Calculated properties

monoclinic NaGeH (P2_1/m) was studied in AM05, where its lowest ω_opt(Γ) (< 0 if imaginary) equals 109.5 cm^-1. Within rVV10, monoclinic V2S5 (P2_1/m) is found to have a V/N of 20.8 A^3/atom. Ca2NH (P-3m1) was studied in GW (G0W0@r2SCAN), where its calculated direct band gap equals 2.761 eV. Within r²SCAN, rhombohedral MoFeMn2O6 (R3) (remark: doubtful) is found to have an incompressibility of 193 GPa. monoclinic AlGaZnS2O2 (C2) was studied in HISS, where its calculated band gap equals 3.14 eV. Au2SbAsS4 (P1) (-1% biaxial strain in the (010) plane) was studied in GGA-PBEsol, where its lowest ω_opt(Γ) (< 0 if imaginary) equals 33.46 cm^-1. orthorhombic Al4NiRhRu2 (Pmm2) (under uniaxial strain of -3% in the [100] direction) was studied in GGA-PBEsol (remark: doubtful: the average over energy may be far from the value at the Fermi level itself, and can even change the other way), where its D(E) averaged from about 0.2 eV below to about 0.2 eV above E_F equals 0.282 states/eV per atom. Within PET-OMat-S (machine-learned potential), monoclinic Pb4GeSn3 (Cm) is found to have a V/N of 38.4 A^3/atom. Within GGA-PBEsol, tetragonal ScSbS (P4/nmm) (remark: without LO-TO splitting) is found to have a highest Γ-point phonon frequency of 319 cm^-1. Within HSE, orthorhombic Na2RbH3 (Immm) (under uniaxial strain of +1.5% in the [001] direction) is found to have a calculated band gap of 4.05 eV. tetragonal MnSrGe (P4/nmm) (under uniaxial strain of +2% in the [001] direction) was studied in GGA-PBEsol, where its net magnetic moment μ equals 0.73 μ_B/atom. Within r²SCAN, Be3Zn5S5Se3 (P3m1) is found to have a lowest ω_opt(Γ) (< 0 if imaginary) of 33.64 cm^-1, an ε_∞ (isotropic average) of 5.598, a directionally averaged long-wavelength refractive index of 2.366 and a linear birefringence (e-ray index minus o-ray index) of 0.018.